m-hafnia, silicon–niobium defect pair (SiHf–NbHf), charge -2, spin 1/2, about C1 symmetry, nucleus: Hf with 7 O at 2.04 to 2.23 Å, 5.21 Å from the atom with the most spin by DD-PBE0 on HSE06 geometries (remark: hardly checked against measurements for such a metal; may be spin-contaminated; the isotropic part lacks core polarization) → isotropic ¹⁷⁷Hf hyperfine coupling a -14.9 MHz, axial ¹⁷⁷Hf hyperfine coupling b (A∥ = a + 2b) -0.94 MHz